1. Mg₃BN₃ (No. 123): PET-OMat-S (machine-learned potential) K_0 111 GPa
2. barium calcium oxide (Ba₂CaO₃) (No. 71): PBEsol K_0 82 GPa
3. intermetallic PdAu₇ (No. 225): PBEsol K_0 180 GPa
4. calcium magnesium oxide (Ca₂MgO₃) (No. 164): PBEsol K_0 125 GPa